compound	system	functional	remark	harmonic free energy of adsorption at 10 Pa (200 °C) [eV]	harmonic free energy of adsorption at 10 Pa (300 °C) [eV]	harmonic free energy of adsorption at 10 Pa (400 °C) [eV]
SiI3OH adspecies on the Si termination of Mo3Si(110)	-	RPBE//rev-vdW-DF2	the same calculation in rev-vdW-DF2 missed its lab check on binding energies	0.69	0.97	1.26
SiCl3OC(CH3)(CHC(CH3)(O)) adsorbed at the Co/Si-terminated (100) face of CoSi	-	optB88-vdW//rev-vdW-DF2	the same calculation in rev-vdW-DF2 missed its lab check on binding energies; a lower, chelated state may have been missed	-0.72	-0.40	-0.09
cyclo[CH(CH(CH3)2)CH2CH2CH(CH3)CH2CH2] adsorbed on Ru(10-15)	-	rev-vdW-DF2	this method missed its lab check on binding energies	-0.08	0.20	0.46
SiCl3CH3* on Mo(110)	-	rev-vdW-DF2	this method missed its lab check on binding energies	0.52	0.76	1.00
adsorbed AlHI2 on the Al-terminated γ-TiAl(110) surface	-	rev-vdW-DF2	this method missed its lab check on binding energies	-0.90	-0.63	-0.36
HI adsorbed on Al-terminated RuAl(100)	-	rev-vdW-DF2	this method missed its lab check on binding energies	0.68	0.89	1.10
AlH2(acac) adsorbed on Ir(111)	acac: acetylacetonate	r²SCAN+rVV10//rev-vdW-DF2	the same calculation in rev-vdW-DF2 missed its lab check on binding energies; a bond is so stretched that an adsorbate may be little more than its pieces	-3.06	-2.78	-2.51
N2H4 adsorbed on Cu(111)	-	rev-vdW-DF2	this method missed its lab check on binding energies	0.36	0.58	0.81
Al(Me-amd)Cl2/RhAl(110) (Al/Rh termination)	Me-amd: N,N'-dimethylacetamidinate	optB88-vdW//rev-vdW-DF2	the same calculation in rev-vdW-DF2 missed its lab check on binding energies	-0.22	0.12	0.45
AlHCl2* on Co(0001)	-	r²SCAN+rVV10//rev-vdW-DF2	the same calculation in rev-vdW-DF2 missed its lab check on binding energies; a bond is so stretched that an adsorbate may be little more than its pieces; some starts fell apart, so it may be short-lived	-0.85	-0.60	-0.36
MoOBr4/β-Mo2N(001) (mixed Mo/N termination)	-	r²SCAN+rVV10//rev-vdW-DF2	the same calculation in rev-vdW-DF2 missed its lab check on binding energies	-5.72	-5.43	-5.15
AlHF2* on W(110)	-	optB88-vdW//rev-vdW-DF2	the same calculation in rev-vdW-DF2 missed its lab check on binding energies	-1.17	-0.92	-0.67